formula	space group	case	theory	remark	surface energy γ [J m-2]
AuTlSe2	I-4m2	(100) surface plane, 5.5 Å film	PET-MAD-S 1.6 (machine-learned potential)	-	0.14
AgAsO2	C2	(001) surface, 18.9 Å film	r2SCAN	doubtful: it includes the strain energy of another functional's geometry	0.36
Fe2Ni	P-3m1	(10-11) surface plane, 9.9 Å film	EAM (force field)	-	1.56
ordered KCl0.5Br0.5	R-3m	(11-20) surface plane, 6.9 Å film	CHGNet 0.3.0+D3(BJ) (machine-learned potential)	-	0.34